Calculated properties

compound, symmetry, system, theory, remark, lattice thermal conductivity at 300 K with defect scattering from the mass difference only [W/m·K]
3C-SiC, #216, "substitutional selenium impurity at the carbon site, charge state +1, 1 unpaired electron, free-carrier scattering neglected, defect concentration 1 × 10²⁰ cm⁻³", PBEsol (partly with r2SCAN force constants) + T-matrix and Boltzmann transport, the same calculation in r2SCAN missed its lab check on dopants that give free carriers; leaves out scattering by the defect's spin or reorientation; may not be converged in the phonon mesh, 212